Computed values

TiMnGe2 (space group Pbam, No. 55) / r2SCAN meta-GGA / net magnetization: 0.00 μB/atom
Ti3CoIr2Ga2Al (space group Amm2, No. 38) / r2SCAN meta-GGA / net magnetization: 0.00 μB/atom
Rb2NpTaS6 (space group R-3m, No. 166) / r2SCAN+rVV10 / net magnetization: 0.00 μB/atom
BaFe2C2 (space group I4/mmm, No. 139) / r2SCAN meta-GGA / net magnetization: 0.00 μB/atom
Tl3PbCu2F9 (space group C2/m, No. 12) / r2SCAN meta-GGA / net magnetization: 0.00 μB/atom
FePd2Cu5 (space group Pbam, No. 55) / r2SCAN meta-GGA / net magnetization: 0.47 μB/atom
Mn3PdPt12 (space group P4/mmm, No. 123) / r2SCAN meta-GGA / net magnetization: 0.00 μB/atom
Ba4FeRh2O9 (space group P321, No. 150) / r2SCAN+U / net magnetization: 0.12 μB/atom
Fe2Ge (space group P-3m1, No. 164) / r2SCAN meta-GGA / net magnetization: 1.54 μB/atom
Co(O2)F4 (space group P-1, No. 2) / r2SCAN+U+rVV10 / net magnetization: 0.00 μB/atom
Y4GaAl (space group C2/c, No. 15) / r2SCAN meta-GGA / net magnetization: 0.32 μB/atom
delta-manganese orthogermanate / r2SCAN+U / net magnetization: 0.00 μB/atom
Pb2MgReO6 (space group Fm-3m, No. 225) / r2SCAN meta-GGA / net magnetization: 0.10 μB/atom
Sr2CdIrO6 (space group C2/m, No. 12) / r2SCAN meta-GGA / net magnetization: 0.00 μB/atom
V2Mn4Ga3C3 (space group C2/c, No. 15) / r2SCAN meta-GGA / net magnetization: 0.00 μB/atom
MgRuGa (space group Pmmm, No. 47) / r2SCAN meta-GGA / net magnetization: 0.00 μB/atom